According to DFT-HSE06, AsNa10O8PTe2 (P-4m2) has a Na5PO4Te–Na5AsO4Te mixing energy (P4/nmm endmembers as reference) of 0.687 meV per atom.